According to PBEsol, a (111) film of Au (about 7 Å thick, with Cu for the outermost Au) has an average nearest-neighbor distance of 2.641 Å, a separation of the outermost nuclei along the surface normal of 4.097 Å and a minimum distance d_min from a substitution site to any atom in the rest of the slab of 2.641 Å. At the PBE level, the (11-20) surface of ordered CdSe₀.₅Te₀.₅ in P3m1 (4.5 Å film) shows an average nearest-neighbor distance of 2.650 Å, a slab thickness between the outermost nuclei of 2.994 Å and a smallest interatomic separation of 2.600 Å. At the PBE+D3(BJ) level, a two-dimensional (2D) nanosheet of InTe in R3m (2 layers) shows an average nearest-neighbor distance of 2.815 Å, a separation of the outermost nuclei along the surface normal of 14.29 Å and an average interlayer distance d of 8.703 Å. At the PBE+D3(BJ) level, a two-dimensional (2D) nanosheet of NbSSe in R3m (2 layers) shows an average nearest-neighbor distance of 2.507 Å, a separation of the outermost nuclei along the surface normal of 9.311 Å and an average interlayer distance d of 6.066 Å. According to PBE, the (10-10) surface of α-Sc (17.2 Å film) has an average nearest-neighbor distance of 3.176 Å, a slab thickness between the outermost nuclei of 15.16 Å and a smallest interatomic separation of 3.112 Å. According to PBEsol, the (100) surface of Ga₃SbS₄ in I4/mmm (13.5 Å film) has an average nearest-neighbor distance of 2.580 Å, a slab thickness between the outermost nuclei of 10.92 Å and a smallest interatomic separation of 2.527 Å. At the r²SCAN level, the (010) surface of MgPbS₂ in Pmmn (11.4 Å film) shows an average nearest-neighbor distance of 2.613 Å, a slab thickness between the outermost nuclei of 8.824 Å and a smallest interatomic separation of 2.571 Å. According to LDA, the (110) surface of Pb5S4Se in I4/mmm (8.8 Å film) has an average nearest-neighbor distance of 2.859 Å, a slab thickness between the outermost nuclei of 5.962 Å and a smallest interatomic separation of 2.821 Å. According to PBEsol, the (11-20) surface of ZnTlGaO₄ in R3m (6.8 Å film) has an average nearest-neighbor distance of 1.953 Å, a slab thickness between the outermost nuclei of 5.485 Å and a smallest interatomic separation of 1.845 Å. According to PBE, the (110) surface of ordered Ta₀.₅Nb₀.₅Ru in P4/mmm (4.3 Å film) has an average nearest-neighbor distance of 2.617 Å, a slab thickness between the outermost nuclei of 2.126 Å and a smallest interatomic separation of 2.605 Å. According to PBE+D3(BJ), a two-dimensional (2D) nanosheet of TaHfSe₄ in P2/m (2 layers) has an average nearest-neighbor distance of 2.615 Å, a separation of the outermost nuclei along the surface normal of 9.389 Å and an average interlayer distance d of 6.104 Å. At the LDA level, the (10-10) surface of TaGeC₂ in P6₃mc (11.3 Å film) shows an average nearest-neighbor distance of 1.969 Å, a slab thickness between the outermost nuclei of 9.967 Å and a smallest interatomic separation of 1.892 Å. According to PBE, the (001) surface of rock-salt GaN in Fm-3m (8.5 Å film) has an average nearest-neighbor distance of 2.109 Å, a slab thickness between the outermost nuclei of 6.421 Å and a smallest interatomic separation of 2.090 Å. According to LDA, the (010) surface of PtPdSi₂ in P2₁/m (3.6 Å film) has an average nearest-neighbor distance of 2.398 Å, a slab thickness between the outermost nuclei of 2.593 Å and a smallest interatomic separation of 2.391 Å. According to PBE, the (010) surface of Na₂MnCl₄ in Pbam (18.1 Å film) has an average nearest-neighbor distance of 2.593 Å, a slab thickness between the outermost nuclei of 16.68 Å and a smallest interatomic separation of 2.447 Å. According to r²SCAN, the (110) surface of BeO in P4₂/mnm (8.2 Å film) has an average nearest-neighbor distance of 1.518 Å, a slab thickness between the outermost nuclei of 7.379 Å and a smallest interatomic separation of 1.425 Å. At the PBE level, the (110) surface of RuFe₂Ni in P4/mmm (8.4 Å film) shows an average nearest-neighbor distance of 2.463 Å, a slab thickness between the outermost nuclei of 6.561 Å and a smallest interatomic separation of 2.436 Å. At the PBE level, the (11-20) surface of Al₂NP in R3m (8.7 Å film) shows an average nearest-neighbor distance of 1.997 Å, a slab thickness between the outermost nuclei of 8.038 Å and a smallest interatomic separation of 1.826 Å. At the PBEsol level, the (001) surface of delta-HfN (9.0 Å film) shows an average nearest-neighbor distance of 2.178 Å, a slab thickness between the outermost nuclei of 6.843 Å and a smallest interatomic separation of 2.105 Å. According to PBE, the (100) surface of rutile MoO₂ in P4₂/mnm (4.7 Å film) has an average nearest-neighbor distance of 1.911 Å, a slab thickness between the outermost nuclei of 4.308 Å and a smallest interatomic separation of 1.904 Å. At the PBEsol level, the (010) surface of Na₂AgIn₃S₆ in C2/m (5.7 Å film) shows an average nearest-neighbor distance of 2.555 Å, a slab thickness between the outermost nuclei of 4.045 Å and a smallest interatomic separation of 2.417 Å. According to PBEsol, the (001) surface of rock-salt SnAs in Fm-3m (11.4 Å film) has an average nearest-neighbor distance of 2.779 Å, a slab thickness between the outermost nuclei of 9.102 Å and a smallest interatomic separation of 2.746 Å. At the r2SCAN+D3(BJ) level, a two-dimensional (2D) nanosheet of WS₃ in P4/ncc (1 layer) shows an average nearest-neighbor distance of 2.195 Å, a separation of the outermost nuclei along the surface normal of 5.533 Å and an a-axis lattice constant of 5.791 Å. According to PBE, the (11-20) surface of Sn₄PbS₃Te₂ in R3m (4.3 Å film) has an average nearest-neighbor distance of 2.746 Å, a slab thickness between the outermost nuclei of 2.314 Å and a smallest interatomic separation of 2.627 Å.